Computed values

Q: What does HSE06 give for an Ar interstitial (Ar_i) in ferroelectric NbLiO3 (#161) (remark: the guest may have taken a host atom's site; this charge state isn't settled)?
A: The distance from the Ar atom to its nearest neighbour, O (charge -1) is 2.41 Å.

Task: estimate the DD-RSH-CAM result for an Ar interstitial (Ar_i) in cubic Dy2O3 (remark: this charge state isn't settled).
Answer: distance from the Ar atom to its nearest neighbour, O (charge +3) 2.45 Å, distance from the Ar atom to its nearest neighbour, Dy (charge +1) 2.53 Å, distance from the Ar atom to its nearest neighbour, O (charge 0) 2.54 Å, distance from the Ar atom to its nearest neighbour, O (charge -1) 2.52 Å and distance from the Ar atom to its nearest neighbour, O (charge -2) 2.50 Å